First-principles data

Crystal & Space group & Method & Density of states at the Fermi level [per eV per atom] \\
\hline
intermetallic MnRuRh6 & P4/mmm & r2SCAN meta-GGA & 0.90 \\